Task: estimate the r2SCAN result for PbBiO4 in Cmmm.
Answer: density 9.03 g/cm³, cohesive energy 3.74 eV/atom and states at Fermi level 0.22 per eV per atom

Q: What does r2SCAN give for tetragonal Hf4MoAs3 in I4/mcm?
A: The density is 12.19 g/cm³, the energy above competing phases is 231 meV/atom, the cohesive energy is 5.66 eV/atom and the states at Fermi level is 0.67 per eV per atom.

Task: estimate the r²SCAN+rVV10 result for tetragonal La3SbSe3 in P4/nmm.
Answer: density 6.47 g/cm³, energy above competing phases 62 meV/atom, cohesive energy 5.43 eV/atom and states at Fermi level 0.40 per eV per atom

Task: estimate the r²SCAN+rVV10 result for monoclinic Ra3Ba5Pb4 in Pm.
Answer: density 6.65 g/cm³, energy above competing phases 1 meV/atom and cohesive energy 3.09 eV/atom

Task: estimate the PBE result for NpOsPt in R3m.
Answer: density 18.70 g/cm³, energy above competing phases 29 meV/atom, cohesive energy 6.66 eV/atom and states at Fermi level 2.18 per eV per atom

Q: What does r²SCAN+rVV10 give for orthorhombic K2CuVS4 in Fddd?
A: The density is 2.78 g/cm³, the energy above competing phases is -13 meV/atom and the cohesive energy is 4.10 eV/atom.

Q: What does r²SCAN+rVV10 give for tetragonal NaNi4O4F in I4/mmm?
A: The density is 6.05 g/cm³, the energy above competing phases is 81 meV/atom and the cohesive energy is 4.79 eV/atom.

Q: What does PBE give for orthorhombic LiMg2MnO4 in Cmce?
A: The density is 3.86 g/cm³, the energy above competing phases is -6 meV/atom and the cohesive energy is 4.90 eV/atom.

Q: What does PBEsol give for rhombohedral Cr4Mn5Sn2 in R-3m?
A: The density is 8.88 g/cm³ and the states at Fermi level is 0.82 per eV per atom.

Task: estimate the r2SCAN result for KV4C2O2 in P-3m1.
Answer: density 5.15 g/cm³, energy above competing phases 79 meV/atom, cohesive energy 5.80 eV/atom and states at Fermi level 0.26 per eV per atom

Task: estimate the r²SCAN+U result for trigonal KVWCl6 in P3.
Answer: density 3.05 g/cm³ and energy above competing phases 18 meV/atom

Task: estimate the r²SCAN+rVV10 result for hexagonal Ca(SeH)Br in P6_3mc.
Answer: density 3.16 g/cm³, energy above competing phases 61 meV/atom and cohesive energy 3.57 eV/atom

Q: What does PBE give for La2Mg2Pd9Al6 in R-3m?
A: The density is 7.20 g/cm³, the cohesive energy is 4.26 eV/atom and the states at Fermi level is 0.44 per eV per atom.

Task: estimate the r2SCAN result for orthorhombic LiNi2Si2 in Pbcm.
Answer: density 4.99 g/cm³, energy above competing phases -22 meV/atom, cohesive energy 4.51 eV/atom and states at Fermi level 0.30 per eV per atom

Q: What does r²SCAN+U+rVV10 give for triclinic VTcCl6 in P-1?
A: The density is 3.35 g/cm³.

Q: What does PBE give for tetragonal Li12Cu5Al3 in P4mm (no spin)?
A: The density is 2.50 g/cm³, the cohesive energy is 2.46 eV/atom and the states at Fermi level is 0.41 per eV per atom.